DFT results

formula, space group, method, random-phase approximation (RPA) formation energy E_f normalized per S atom [eV]
CuPdS4, P2/m, derived from the RPA on formation and cohesion (on PBEsol's orbitals), -0.28
corundum-type indium sulfide, -, derived from the RPA on formation and cohesion (on PBEsol's orbitals), -1.14
hexagonal copper(II) sulfide, -, derived from the RPA on formation and cohesion (on PBEsol's orbitals), -0.49
copper disulfide, #58, derived from the RPA on formation and cohesion (on PBEsol's orbitals), -0.23
ordered CuSe0.5S1.5, #148, derived from the RPA on formation and cohesion (on PBEsol's orbitals), -0.28
monoclinic gallium(III) sulfide, -, derived from the RPA on formation and cohesion (on PBEsol's orbitals), -1.37